Relaxed structures from a DFT study of interstitial N at the threading edge (a-type) dislocation in SiC (P63mc)

They can include metastable forms and reference structures, such as a clean host or a free molecule. Learned potentials proposed many of the starting structures, and made any amorphous part.

The defect in the perfect supercell (C240NSi240, charge +2, net moment 1 μB), relaxed in r2SCAN:
481
Lattice="15.3883 -15.992 0 15.3883 15.992 0 0 0 10.0766" pbc="T T T"
Si 12.304 -10.659 0
Si 15.383 -10.64 0.01
Si 18.489 -10.609 0.01
Si 10.771 -7.997 0
Si 13.847 -7.99 0.004
Si 16.926 -7.984 0.006
Si 20.011 -7.979 0.004
Si 6.162 -5.336 0
Si 9.238 -5.335 0.001
Si 12.312 -5.331 0.002
Si 15.387 -5.327 0.002
Si 18.463 -5.326 0.001
Si 4.64 -2.68 0.003
Si 7.711 -2.674 0.003
Si 10.781 -2.668 0.002
Si 13.852 -2.665 0.001
Si 16.925 -2.664 0
Si 6.233 -0.008 0.005
Si 9.264 -0.003 0.003
Si 12.322 -0.001 0
Si 15.39 0.001 -0.001
Si 4.662 2.685 0.01
Si 7.718 2.67 0.004
Si 10.784 2.666 0
Si 6.171 5.343 0.005
Si 9.241 5.332 0
Si 7.695 7.999 -0.001
Si 3.333 -0.054 0.123
Si 16.986 -13.101 0.154
C 15.389 -15.984 1.844
C 13.844 -13.33 1.88
C 12.308 -10.664 1.888
C 15.386 -10.653 1.898
C 18.471 -10.648 1.899
C 7.693 -7.997 1.887
C 10.771 -7.999 1.888
C 13.847 -7.995 1.892
C 16.926 -7.993 1.895
C 20.007 -7.99 1.891
C 6.157 -5.333 1.888
C 9.235 -5.334 1.889
C 12.311 -5.332 1.89
C 15.387 -5.331 1.891
C 18.464 -5.33 1.89
C 21.541 -5.329 1.886
C 24.616 -5.333 1.882
C 4.626 -2.67 1.891
C 7.701 -2.668 1.892
C 10.776 -2.667 1.89
C 13.851 -2.666 1.889
C 16.925 -2.665 1.888
C 20 -2.665 1.886
C 23.074 -2.666 1.882
C 26.148 -2.669 1.876
C 6.177 -0.003 1.895
C 9.246 -0.001 1.891
C 12.317 0 1.889
C 15.389 0 1.887
C 18.463 0.001 1.886
C 21.536 0.001 1.883
C 24.609 -0.001 1.878
C 27.681 -0.002 1.869
C 4.628 2.67 1.893
C 7.703 2.666 1.892
C 10.777 2.666 1.888
C 13.852 2.666 1.887
C 16.927 2.667 1.886
C 20.001 2.667 1.884
C 23.077 2.666 1.882
C 26.154 2.664 1.88
C 6.16 5.334 1.892
C 9.236 5.331 1.888
C 12.312 5.331 1.886
C 15.388 5.332 1.885
C 18.464 5.333 1.885
C 21.541 5.332 1.885
C 24.619 5.33 1.885
C 7.694 7.996 1.887
C 10.77 7.994 1.884
C 13.849 7.997 1.882
C 16.926 7.999 1.883
C 20.003 7.998 1.885
C 12.305 10.657 1.878
C 15.385 10.663 1.878
C 18.464 10.665 1.884
C 13.839 13.32 1.867
C 16.923 13.331 1.875
C 16.934 -13.273 1.989
C 3.125 -0.013 1.965
Si 15.378 -14.197 2.507
Si 13.844 -11.541 2.519
Si 9.231 -8.885 2.518
Si 12.307 -8.882 2.521
Si 15.383 -8.87 2.527
Si 18.471 -8.866 2.528
Si 21.546 -8.878 2.522
Si 7.698 -6.223 2.52
Si 10.774 -6.221 2.521
Si 13.848 -6.215 2.523
Si 16.925 -6.212 2.523
Si 20.003 -6.212 2.522
Si 23.077 -6.219 2.517
Si 6.169 -3.564 2.523
Si 9.243 -3.558 2.522
Si 12.315 -3.555 2.521
Si 15.388 -3.552 2.521
Si 18.462 -3.552 2.52
Si 21.535 -3.553 2.517
Si 24.606 -3.559 2.512
Si 1.547 -0.898 2.496
Si 7.719 -0.894 2.526
Si 10.784 -0.891 2.522
Si 13.854 -0.889 2.52
Si 16.926 -0.888 2.519
Si 19.997 -0.888 2.517
Si 23.067 -0.891 2.513
Si 26.135 -0.896 2.506
Si 29.207 -0.901 2.487
Si 3.107 1.795 2.548
Si 6.176 1.777 2.526
Si 9.246 1.776 2.522
Si 12.317 1.776 2.52
Si 15.39 1.777 2.518
Si 18.463 1.777 2.517
Si 21.536 1.777 2.515
Si 24.608 1.776 2.512
Si 27.682 1.778 2.507
Si 7.702 4.445 2.523
Si 10.777 4.442 2.519
Si 13.851 4.442 2.517
Si 16.926 4.442 2.516
Si 20.001 4.443 2.516
Si 23.076 4.443 2.515
Si 26.152 4.444 2.516
Si 4.627 4.455 2.528
Si 9.233 7.107 2.518
Si 12.31 7.106 2.515
Si 15.387 7.106 2.515
Si 18.465 7.107 2.516
Si 21.542 7.107 2.517
Si 10.763 9.767 2.513
Si 13.844 9.768 2.51
Si 16.926 9.77 2.513
Si 20.007 9.77 2.517
Si 12.291 12.427 2.505
Si 15.382 12.43 2.503
Si 18.472 12.433 2.513
Si 16.928 -11.491 2.57
Si 4.67 -0.914 2.557
C 15.382 -14.227 4.407
C 13.851 -11.555 4.415
C 16.926 -11.527 4.442
C 9.232 -8.886 4.412
C 12.31 -8.888 4.415
C 15.386 -8.884 4.422
C 18.466 -8.881 4.421
C 21.543 -8.884 4.416
C 7.694 -6.221 4.414
C 10.773 -6.222 4.415
C 13.848 -6.221 4.417
C 16.925 -6.22 4.417
C 20.002 -6.219 4.415
C 23.077 -6.221 4.411
C 6.158 -3.556 4.418
C 9.236 -3.557 4.416
C 12.312 -3.556 4.416
C 15.387 -3.556 4.415
C 18.462 -3.555 4.414
C 21.537 -3.555 4.41
C 24.611 -3.557 4.405
C 1.527 -0.882 4.401
C 4.64 -0.9 4.429
C 7.704 -0.891 4.418
C 10.778 -0.891 4.416
C 13.852 -0.89 4.414
C 16.926 -0.89 4.413
C 20 -0.89 4.411
C 23.073 -0.891 4.407
C 26.145 -0.894 4.399
C 29.212 -0.901 4.376
C 3.088 1.782 4.423
C 6.16 1.775 4.421
C 9.238 1.776 4.416
C 12.313 1.776 4.414
C 15.389 1.777 4.412
C 18.464 1.777 4.411
C 21.54 1.777 4.409
C 24.616 1.775 4.406
C 27.693 1.774 4.403
C 4.617 4.444 4.422
C 7.696 4.442 4.417
C 10.773 4.442 4.413
C 13.85 4.443 4.411
C 16.926 4.443 4.411
C 20.003 4.443 4.41
C 23.079 4.442 4.41
C 26.158 4.44 4.41
C 9.231 7.107 4.412
C 12.31 7.108 4.41
C 15.387 7.109 4.409
C 18.464 7.11 4.41
C 21.541 7.109 4.411
C 10.766 9.771 4.407
C 13.846 9.774 4.405
C 16.925 9.776 4.407
C 20.003 9.776 4.412
C 12.298 12.433 4.398
C 15.383 12.44 4.399
C 18.464 12.445 4.41
Si 30.734 -0.023 4.927
Si 13.836 -13.325 5.023
Si 16.932 -13.309 5.004
Si 12.303 -10.661 5.036
Si 10.769 -7.997 5.038
Si 13.845 -7.993 5.042
Si 16.926 -7.991 5.044
Si 20.007 -7.99 5.041
Si 6.158 -5.336 5.038
Si 9.235 -5.334 5.039
Si 12.31 -5.331 5.04
Si 15.387 -5.329 5.041
Si 18.463 -5.329 5.04
Si 21.54 -5.33 5.036
Si 24.614 -5.335 5.032
Si 4.625 -2.677 5.046
Si 7.703 -2.67 5.041
Si 10.777 -2.667 5.04
Si 13.851 -2.666 5.039
Si 16.925 -2.665 5.038
Si 19.999 -2.665 5.036
Si 23.071 -2.667 5.032
Si 26.143 -2.673 5.024
Si 3.103 -0.005 4.998
Si 6.178 -0.001 5.046
Si 9.246 -0.001 5.04
Si 12.317 -0.001 5.039
Si 15.389 0 5.037
Si 18.462 0 5.036
Si 21.534 0 5.033
Si 24.603 -0.001 5.026
Si 27.669 -0.003 5.007
Si 4.633 2.673 5.046
Si 7.706 2.667 5.041
Si 10.779 2.666 5.038
Si 13.853 2.665 5.037
Si 16.926 2.665 5.035
Si 20 2.666 5.034
Si 23.073 2.666 5.032
Si 26.146 2.667 5.029
Si 6.163 5.335 5.041
Si 9.238 5.331 5.038
Si 12.313 5.33 5.035
Si 15.389 5.33 5.034
Si 18.464 5.33 5.034
Si 21.539 5.331 5.034
Si 24.614 5.331 5.034
Si 7.695 7.997 5.037
Si 10.77 7.993 5.033
Si 13.848 7.992 5.032
Si 16.926 7.993 5.032
Si 20.002 7.995 5.035
Si 23.08 7.994 5.037
Si 12.302 10.652 5.026
Si 15.385 10.654 5.026
Si 18.464 10.658 5.032
Si 13.832 13.307 5.006
Si 16.924 13.319 5.018
Si 15.38 -10.651 5.054
Si 18.475 -10.648 5.053
N 30.701 -0.044 6.78
C 16.91 -13.353 6.894
C 13.86 -13.348 6.921
C 12.313 -10.671 6.925
C 15.386 -10.675 6.942
C 18.462 -10.671 6.937
C 7.693 -7.996 6.925
C 10.773 -8.001 6.927
C 13.849 -8.002 6.931
C 16.925 -8.001 6.932
C 20.002 -7.999 6.929
C 6.154 -5.329 6.927
C 9.234 -5.333 6.927
C 12.311 -5.334 6.928
C 15.387 -5.334 6.929
C 18.463 -5.333 6.928
C 21.538 -5.333 6.924
C 24.614 -5.333 6.92
C 4.612 -2.663 6.935
C 7.697 -2.667 6.929
C 10.774 -2.668 6.928
C 13.85 -2.667 6.927
C 16.925 -2.667 6.926
C 19.999 -2.667 6.924
C 23.073 -2.668 6.92
C 26.146 -2.671 6.912
C 3.068 -0.009 6.886
C 6.157 -0.002 6.931
C 9.238 -0.002 6.928
C 12.314 -0.001 6.927
C 15.389 -0.001 6.925
C 18.463 0 6.924
C 21.538 -0.001 6.921
C 24.612 -0.005 6.914
C 27.69 -0.015 6.897
C 4.62 2.665 6.938
C 7.698 2.665 6.93
C 10.776 2.665 6.927
C 13.851 2.666 6.925
C 16.927 2.666 6.924
C 20.002 2.666 6.923
C 23.079 2.665 6.921
C 26.158 2.661 6.919
C 6.157 5.33 6.93
C 9.234 5.331 6.926
C 12.312 5.332 6.924
C 15.389 5.333 6.923
C 18.465 5.333 6.923
C 21.541 5.333 6.923
C 24.62 5.329 6.923
C 7.692 7.995 6.925
C 10.77 7.996 6.921
C 13.848 7.999 6.92
C 16.926 8 6.921
C 20.002 8.001 6.923
C 12.303 10.662 6.914
C 15.385 10.667 6.916
C 18.461 10.672 6.922
C 13.833 13.332 6.897
C 16.916 13.352 6.917
Si 1.468 0.826 7.277
Si 26.148 -4.45 7.548
Si 24.604 -1.781 7.548
Si 27.671 -1.791 7.541
Si 26.134 0.889 7.544
Si 29.176 0.889 7.524
Si 13.839 11.535 7.542
Si 15.36 14.17 7.521
Si 12.299 -12.441 7.555
Si 15.394 -12.449 7.565
Si 18.471 -12.445 7.556
Si 10.767 -9.775 7.557
Si 13.845 -9.774 7.563
Si 16.926 -9.77 7.564
Si 20.011 -9.77 7.562
Si 9.232 -7.11 7.558
Si 12.309 -7.109 7.56
Si 15.386 -7.106 7.562
Si 18.465 -7.106 7.561
Si 21.543 -7.106 7.558
Si 4.618 -4.446 7.558
Si 7.698 -4.446 7.559
Si 10.774 -4.444 7.559
Si 13.849 -4.442 7.56
Si 16.925 -4.441 7.559
Si 20 -4.442 7.557
Si 23.075 -4.444 7.553
Si 3.081 -1.771 7.558
Si 6.165 -1.781 7.56
Si 9.241 -1.779 7.56
Si 12.315 -1.778 7.559
Si 15.388 -1.777 7.558
Si 18.461 -1.776 7.556
Si 21.534 -1.777 7.553
Si 4.63 0.893 7.551
Si 7.71 0.89 7.56
Si 10.781 0.889 7.559
Si 13.853 0.889 7.557
Si 16.926 0.889 7.556
Si 19.998 0.889 7.554
Si 23.069 0.889 7.551
Si 6.171 3.56 7.563
Si 9.243 3.555 7.559
Si 12.316 3.554 7.557
Si 15.39 3.554 7.555
Si 18.463 3.555 7.554
Si 21.537 3.555 7.553
Si 24.611 3.555 7.552
Si 7.7 6.222 7.559
Si 10.775 6.218 7.555
Si 13.851 6.218 7.554
Si 16.926 6.219 7.554
Si 20.002 6.22 7.554
Si 23.078 6.219 7.555
Si 9.23 8.882 7.554
Si 12.307 8.879 7.551
Si 15.387 8.88 7.551
Si 18.463 8.885 7.553
Si 21.543 8.883 7.556
Si 16.921 11.546 7.551
C 1.107 0.637 9.008
C 12.312 -12.443 9.447
C 23.077 -4.442 9.447
C 26.15 -4.449 9.442
C 21.535 -1.777 9.447
C 24.606 -1.779 9.442
C 27.671 -1.789 9.435
C 4.714 0.904 9.449
C 16.926 0.89 9.45
C 19.997 0.89 9.448
C 23.066 0.89 9.444
C 26.121 0.889 9.436
C 29.146 0.876 9.413
C 15.39 3.556 9.449
C 18.464 3.557 9.449
C 21.54 3.556 9.448
C 24.617 3.554 9.446
C 10.775 6.219 9.449
C 13.851 6.221 9.448
C 16.927 6.223 9.448
C 20.003 6.223 9.449
C 23.081 6.219 9.449
C 9.232 8.883 9.448
C 12.306 8.878 9.444
C 15.388 8.888 9.445
C 18.464 8.89 9.448
C 13.834 11.53 9.435
C 16.926 11.564 9.444
C 15.338 14.173 9.41
C 15.409 -12.454 9.471
C 18.512 -12.394 9.456
C 10.771 -9.776 9.451
C 13.847 -9.776 9.457
C 16.929 -9.77 9.46
C 20.021 -9.756 9.457
C 9.233 -7.111 9.452
C 12.31 -7.11 9.454
C 15.386 -7.108 9.456
C 18.466 -7.106 9.456
C 21.546 -7.103 9.452
C 4.617 -4.443 9.452
C 7.697 -4.446 9.453
C 10.774 -4.445 9.454
C 13.849 -4.443 9.454
C 16.925 -4.442 9.453
C 20.001 -4.442 9.451
C 6.169 -1.779 9.456
C 9.241 -1.778 9.455
C 12.314 -1.778 9.453
C 15.388 -1.777 9.452
C 18.462 -1.776 9.45
C 3.087 -1.749 9.461
C 7.734 0.893 9.454
C 10.787 0.89 9.453
C 13.854 0.89 9.451
C 6.179 3.565 9.457
C 9.245 3.557 9.453
C 12.316 3.556 9.451
C 7.701 6.223 9.453
C 21.543 8.885 9.451
C 1.989 1.14 9.843
Si 13.839 -13.326 10.073
Si 7.694 -7.997 10.075
Si 21.539 -5.327 10.075
Si 24.61 -5.336 10.071
Si 19.997 -2.664 10.074
Si 23.067 -2.668 10.07
Si 26.13 -2.679 10.065
Si 30.547 -0.107 10.068
Si 18.461 0.001 10.074
Si 21.529 0 10.071
Si 24.588 -0.004 10.067
Si 27.617 -0.018 10.061
Si 13.854 2.666 10.075
Si 16.927 2.666 10.074
Si 20 2.667 10.073
Si 23.072 2.666 10.071
Si 26.145 2.667 10.069
Si 12.314 5.331 10.074
Si 15.389 5.331 10.073
Si 18.464 5.331 10.073
Si 21.54 5.332 10.073
Si 24.616 5.332 10.073
Si 10.768 7.991 10.072
Si 13.848 7.994 10.07
Si 16.927 7.995 10.071
Si 20.004 7.996 10.073
Si 12.293 10.644 10.067
Si 15.385 10.657 10.067
Si 18.467 10.66 10.073
Si 13.796 13.281 10.059
Si 16.928 13.333 10.068

The defect in the perfect supercell (C240NSi240, net moment 1 μB), relaxed in r2SCAN:
481
Lattice="15.3883 -15.992 0 15.3883 15.992 0 0 0 10.0766" pbc="T T T"
Si 13.837 -13.326 0.007
Si 16.903 -13.308 0.018
Si 12.306 -10.661 0.003
Si 7.693 -7.997 0.001
Si 10.77 -7.995 -0.001
Si 6.156 -5.336 -0.001
Si 24.617 -5.331 0.002
Si 4.622 -2.695 0.018
Si 20.001 -2.667 -0.001
Si 23.076 -2.667 0.002
Si 26.15 -2.668 0.008
Si 18.464 -0.001 0
Si 21.537 -0.001 0.002
Si 24.609 -0.001 0.007
Si 27.677 -0.003 0.017
Si 30.736 -0.007 0.05
Si 16.928 2.664 0
Si 20.003 2.665 0.002
Si 23.077 2.665 0.004
Si 26.151 2.665 0.006
Si 15.389 5.328 0.001
Si 18.466 5.329 0.003
Si 21.542 5.33 0.002
Si 24.618 5.331 0.003
Si 10.771 7.996 0
Si 13.845 7.989 0.005
Si 16.924 7.991 0.006
Si 20.004 7.993 0.004
Si 15.375 10.647 0.016
Si 12.303 10.657 0.007
Si 18.461 10.653 0.007
Si 13.835 13.32 0.017
Si 16.901 13.296 0.05
C 6.172 0.01 1.838
C 4.633 2.674 1.838
C 13.846 -13.328 1.897
C 16.914 -13.308 1.886
C 12.308 -10.662 1.891
C 15.385 -10.659 1.889
C 18.464 -10.66 1.878
C 7.694 -7.997 1.889
C 10.77 -7.997 1.888
C 13.847 -7.996 1.887
C 16.925 -7.997 1.884
C 20.004 -7.995 1.881
C 6.157 -5.333 1.89
C 9.233 -5.331 1.885
C 12.31 -5.331 1.885
C 15.387 -5.332 1.885
C 18.463 -5.332 1.885
C 21.54 -5.331 1.886
C 24.618 -5.33 1.89
C 4.626 -2.685 1.886
C 7.696 -2.667 1.878
C 10.774 -2.666 1.881
C 13.851 -2.666 1.884
C 16.926 -2.667 1.886
C 20.001 -2.666 1.888
C 23.077 -2.666 1.891
C 26.152 -2.667 1.896
C 3.088 0.006 1.856
C 9.245 0.003 1.873
C 12.318 0 1.881
C 15.391 -0.001 1.885
C 18.465 -0.001 1.888
C 21.539 -0.001 1.891
C 24.614 -0.002 1.895
C 27.69 -0.004 1.905
C 30.764 -0.009 1.93
C 7.704 2.67 1.871
C 10.779 2.667 1.88
C 13.854 2.665 1.885
C 16.929 2.665 1.888
C 20.004 2.665 1.89
C 23.079 2.665 1.892
C 26.156 2.664 1.895
C 6.163 5.338 1.873
C 9.238 5.334 1.88
C 12.313 5.331 1.886
C 15.389 5.33 1.89
C 18.466 5.331 1.891
C 21.543 5.33 1.891
C 24.62 5.33 1.891
C 7.696 8 1.883
C 10.771 7.996 1.888
C 13.847 7.994 1.893
C 16.925 7.995 1.894
C 20.004 7.996 1.892
C 12.305 10.659 1.895
C 15.381 10.658 1.904
C 18.464 10.66 1.897
C 13.84 13.322 1.906
C 16.913 13.322 1.93
Si 15.385 -14.214 2.532
Si 13.847 -11.55 2.524
Si 16.926 -11.543 2.524
Si 9.232 -8.885 2.521
Si 12.309 -8.885 2.52
Si 15.386 -8.883 2.518
Si 18.466 -8.884 2.513
Si 21.546 -8.879 2.51
Si 7.695 -6.221 2.519
Si 10.771 -6.219 2.517
Si 13.848 -6.22 2.517
Si 16.925 -6.22 2.516
Si 20.002 -6.219 2.515
Si 23.08 -6.217 2.518
Si 6.161 -3.557 2.525
Si 9.235 -3.553 2.513
Si 12.312 -3.555 2.514
Si 15.388 -3.555 2.516
Si 18.464 -3.555 2.517
Si 21.539 -3.555 2.519
Si 24.615 -3.555 2.524
Si 1.548 -0.882 2.535
Si 4.648 -0.897 2.454
Si 7.707 -0.886 2.492
Si 10.78 -0.889 2.509
Si 13.854 -0.89 2.515
Si 16.928 -0.89 2.518
Si 20.002 -0.89 2.52
Si 23.076 -0.89 2.523
Si 26.151 -0.891 2.529
Si 29.226 -0.896 2.547
Si 3.085 1.808 2.454
Si 6.164 1.781 2.487
Si 9.241 1.779 2.506
Si 12.316 1.777 2.513
Si 15.391 1.776 2.518
Si 18.466 1.776 2.52
Si 21.541 1.776 2.522
Si 24.617 1.776 2.525
Si 27.694 1.775 2.529
Si 7.7 4.447 2.506
Si 10.775 4.443 2.513
Si 13.851 4.442 2.518
Si 16.928 4.442 2.521
Si 20.004 4.442 2.522
Si 23.081 4.442 2.523
Si 26.158 4.441 2.524
Si 4.624 4.451 2.493
Si 9.233 7.109 2.515
Si 12.309 7.106 2.52
Si 15.387 7.106 2.523
Si 18.465 7.107 2.524
Si 21.543 7.107 2.522
Si 10.767 9.772 2.522
Si 13.842 9.769 2.528
Si 16.923 9.772 2.529
Si 20.004 9.773 2.524
Si 12.301 12.435 2.531
Si 15.375 12.434 2.547
Si 18.466 12.437 2.532
C 4.686 -0.901 4.317
C 3.1 1.843 4.317
C 15.388 -14.215 4.426
C 13.848 -11.552 4.419
C 16.928 -11.551 4.42
C 9.231 -8.885 4.415
C 12.309 -8.886 4.415
C 15.387 -8.886 4.412
C 18.466 -8.883 4.408
C 21.548 -8.872 4.403
C 7.694 -6.219 4.414
C 10.771 -6.22 4.412
C 13.849 -6.221 4.412
C 16.926 -6.22 4.411
C 20.002 -6.218 4.41
C 23.08 -6.214 4.411
C 6.156 -3.551 4.42
C 9.236 -3.555 4.408
C 12.313 -3.556 4.409
C 15.389 -3.556 4.411
C 18.464 -3.555 4.412
C 21.539 -3.554 4.414
C 24.615 -3.553 4.417
C 7.725 -0.889 4.386
C 10.788 -0.89 4.402
C 13.857 -0.891 4.409
C 16.929 -0.89 4.412
C 20.002 -0.89 4.414
C 23.076 -0.89 4.417
C 26.153 -0.891 4.422
C 29.237 -0.893 4.437
C 6.17 1.785 4.387
C 9.245 1.779 4.4
C 12.318 1.776 4.408
C 15.392 1.776 4.412
C 18.466 1.776 4.415
C 21.541 1.776 4.417
C 24.617 1.776 4.42
C 27.695 1.774 4.424
C 10.776 4.444 4.408
C 13.852 4.442 4.413
C 16.928 4.442 4.415
C 20.004 4.442 4.417
C 23.081 4.442 4.417
C 26.158 4.441 4.418
C 4.631 4.468 4.386
C 7.702 4.45 4.401
C 9.234 7.111 4.409
C 12.309 7.107 4.414
C 15.387 7.107 4.418
C 18.465 7.108 4.418
C 21.542 7.108 4.417
C 10.767 9.773 4.416
C 13.843 9.771 4.421
C 16.923 9.774 4.423
C 20.003 9.774 4.419
C 12.302 12.436 4.425
C 15.383 12.443 4.437
C 18.466 12.44 4.426
C 1.591 -0.858 4.467
Si 3.204 0.074 4.852
Si 13.846 -13.328 5.047
Si 16.94 -13.34 5.029
Si 12.309 -10.662 5.04
Si 15.389 -10.663 5.038
Si 18.47 -10.659 5.029
Si 7.693 -7.995 5.039
Si 10.771 -7.996 5.038
Si 13.849 -7.997 5.037
Si 16.926 -7.997 5.034
Si 20.005 -7.994 5.031
Si 23.085 -7.988 5.033
Si 6.155 -5.329 5.038
Si 9.233 -5.33 5.035
Si 12.311 -5.332 5.035
Si 15.388 -5.332 5.035
Si 18.464 -5.331 5.035
Si 21.54 -5.33 5.036
Si 24.617 -5.329 5.04
Si 7.699 -2.662 5.029
Si 10.776 -2.666 5.031
Si 13.852 -2.667 5.033
Si 16.927 -2.667 5.035
Si 20.001 -2.666 5.037
Si 23.076 -2.666 5.04
Si 26.151 -2.667 5.046
Si 4.612 -2.647 5.029
Si 6.2 0.001 5
Si 9.256 0.001 5.022
Si 12.322 -0.001 5.031
Si 15.393 -0.001 5.035
Si 18.465 -0.001 5.038
Si 21.539 -0.001 5.04
Si 24.613 -0.001 5.044
Si 4.64 2.703 5.001
Si 7.709 2.673 5.021
Si 10.781 2.667 5.029
Si 13.855 2.665 5.035
Si 16.929 2.665 5.038
Si 20.003 2.665 5.04
Si 23.079 2.665 5.042
Si 26.155 2.664 5.045
Si 6.167 5.348 5.022
Si 9.239 5.335 5.03
Si 12.313 5.33 5.036
Si 15.389 5.33 5.039
Si 18.466 5.33 5.04
Si 21.542 5.331 5.04
Si 24.619 5.331 5.041
Si 10.771 7.997 5.038
Si 13.846 7.993 5.042
Si 16.925 7.995 5.044
Si 20.004 7.996 5.041
Si 12.303 10.659 5.045
Si 18.463 10.661 5.047
Si 15.39 -15.986 5.066
Si 27.689 -0.003 5.051
Si 15.38 10.657 5.051
Si 13.839 13.323 5.058
Si 16.933 13.327 5.066
N 3.61 0.307 6.489
C 16.932 -13.364 6.931
C 13.835 -13.33 6.936
C 12.306 -10.661 6.929
C 15.387 -10.665 6.925
C 18.468 -10.668 6.919
C 7.692 -7.994 6.928
C 10.769 -7.995 6.926
C 13.848 -7.999 6.925
C 16.926 -7.999 6.923
C 20.003 -7.994 6.92
C 23.088 -7.981 6.921
C 6.152 -5.329 6.925
C 9.231 -5.329 6.923
C 12.31 -5.333 6.923
C 15.387 -5.333 6.924
C 18.463 -5.332 6.923
C 21.539 -5.33 6.925
C 24.616 -5.328 6.928
C 7.691 -2.66 6.919
C 10.775 -2.667 6.92
C 13.852 -2.668 6.922
C 16.926 -2.667 6.924
C 20 -2.667 6.926
C 23.073 -2.666 6.929
C 26.143 -2.669 6.934
C 4.587 -2.641 6.931
C 6.272 0.013 6.896
C 9.281 0 6.91
C 12.33 -0.002 6.919
C 15.395 -0.002 6.923
C 18.465 -0.001 6.926
C 21.535 -0.001 6.929
C 24.599 -0.001 6.932
C 27.647 -0.005 6.938
C 7.725 2.682 6.909
C 10.788 2.667 6.918
C 13.857 2.664 6.923
C 16.93 2.664 6.927
C 20.003 2.665 6.928
C 23.077 2.665 6.931
C 26.15 2.665 6.934
C 4.686 2.759 6.896
C 9.243 5.34 6.919
C 12.313 5.328 6.924
C 15.39 5.328 6.928
C 18.466 5.329 6.929
C 21.542 5.331 6.929
C 24.618 5.332 6.929
C 6.18 5.37 6.911
C 10.77 7.997 6.926
C 13.84 7.982 6.93
C 16.923 7.99 6.933
C 20.003 7.994 6.93
C 15.357 10.623 6.937
C 12.298 10.654 6.933
C 18.456 10.653 6.936
C 13.818 13.311 6.945
C 30.656 -0.017 6.951
C 16.852 13.233 6.951
C 2.637 -0.254 7.298
Si 18.479 -12.452 7.55
Si 20.009 -9.771 7.548
Si 6.151 -1.758 7.55
Si 9.239 -1.774 7.548
Si 7.768 0.901 7.537
Si 10.801 0.89 7.548
Si 4.811 1 7.466
Si 6.204 3.609 7.537
Si 9.254 3.564 7.546
Si 7.71 6.24 7.549
Si 12.3 -12.436 7.564
Si 15.383 -12.44 7.555
Si 10.768 -9.771 7.56
Si 13.847 -9.775 7.558
Si 16.929 -9.777 7.552
Si 9.231 -7.106 7.557
Si 12.309 -7.109 7.556
Si 15.387 -7.11 7.555
Si 18.464 -7.109 7.553
Si 21.543 -7.106 7.553
Si 4.613 -4.444 7.556
Si 7.693 -4.438 7.553
Si 10.772 -4.443 7.553
Si 13.85 -4.444 7.554
Si 16.925 -4.444 7.555
Si 20.001 -4.443 7.556
Si 23.076 -4.442 7.558
Si 26.151 -4.444 7.563
Si 12.315 -1.778 7.552
Si 15.39 -1.778 7.555
Si 18.463 -1.778 7.557
Si 21.536 -1.778 7.559
Si 24.608 -1.778 7.563
Si 27.674 -1.782 7.571
Si 13.861 0.887 7.554
Si 16.93 0.887 7.557
Si 20 0.888 7.559
Si 23.069 0.888 7.562
Si 26.129 0.888 7.567
Si 29.163 0.883 7.575
Si 12.32 3.553 7.553
Si 15.392 3.552 7.557
Si 18.466 3.553 7.559
Si 21.54 3.554 7.561
Si 24.614 3.556 7.562
Si 10.778 6.222 7.554
Si 13.848 6.211 7.559
Si 16.927 6.215 7.561
Si 20.004 6.218 7.561
Si 23.08 6.22 7.56
Si 9.234 8.891 7.557
Si 12.306 8.879 7.562
Si 15.374 8.861 7.566
Si 18.464 8.877 7.564
Si 21.541 8.885 7.56
Si 13.832 11.534 7.57
Si 16.885 11.49 7.574
Si 15.346 14.192 7.584
Si 2.982 -1.968 7.679
Si 1.325 0.902 7.678
C 15.373 -12.432 9.449
C 18.458 -12.444 9.442
C 16.925 -9.775 9.447
C 20.006 -9.774 9.443
C 15.386 -7.109 9.45
C 18.464 -7.109 9.448
C 21.543 -7.108 9.448
C 4.615 -4.457 9.449
C 7.692 -4.443 9.447
C 10.771 -4.442 9.448
C 13.849 -4.443 9.449
C 16.925 -4.444 9.45
C 6.147 -1.781 9.442
C 9.234 -1.776 9.443
C 12.312 -1.777 9.446
C 15.388 -1.778 9.449
C 4.607 0.883 9.361
C 7.71 0.895 9.428
C 10.783 0.89 9.442
C 13.855 0.888 9.448
C 6.17 3.563 9.428
C 9.245 3.559 9.441
C 12.317 3.554 9.448
C 7.701 6.225 9.443
C 10.777 6.221 9.449
C 12.301 -12.437 9.458
C 10.768 -9.772 9.454
C 13.844 -9.771 9.453
C 9.231 -7.107 9.452
C 12.308 -7.107 9.451
C 20.002 -4.443 9.45
C 23.078 -4.443 9.453
C 26.154 -4.443 9.458
C 3.059 -1.853 9.539
C 18.463 -1.778 9.451
C 21.538 -1.777 9.454
C 24.613 -1.778 9.458
C 27.687 -1.779 9.466
C 1.463 0.911 9.539
C 16.928 0.888 9.451
C 20.001 0.888 9.454
C 23.073 0.889 9.457
C 26.143 0.888 9.462
C 29.207 0.885 9.472
C 15.391 3.553 9.452
C 18.466 3.553 9.454
C 21.541 3.554 9.455
C 24.615 3.554 9.457
C 13.85 6.215 9.454
C 16.927 6.216 9.456
C 20.004 6.218 9.455
C 23.08 6.219 9.454
C 9.234 8.887 9.451
C 12.309 8.882 9.456
C 15.382 8.873 9.461
C 18.463 8.878 9.458
C 21.543 8.881 9.454
C 13.841 11.543 9.465
C 16.91 11.527 9.472
C 15.377 14.209 9.481
Si 3.053 -0.014 10.019
Si 6.159 0.004 10.031
Si 4.622 2.666 10.031
Si 15.383 -10.658 10.075
Si 18.465 -10.664 10.066
Si 13.847 -7.995 10.075
Si 16.926 -7.998 10.072
Si 20.004 -7.997 10.07
Si 9.232 -5.33 10.073
Si 12.309 -5.331 10.073
Si 15.387 -5.332 10.073
Si 18.463 -5.332 10.073
Si 21.54 -5.332 10.074
Si 7.693 -2.665 10.066
Si 10.772 -2.665 10.069
Si 13.85 -2.666 10.072
Si 16.926 -2.667 10.074
Si 9.243 0.003 10.063
Si 12.317 0 10.07
Si 15.391 -0.001 10.074
Si 7.705 2.671 10.058
Si 10.78 2.667 10.068
Si 13.854 2.665 10.073
Si 6.162 5.336 10.063
Si 9.239 5.334 10.069
Si 12.313 5.329 10.074
Si 7.695 7.999 10.072
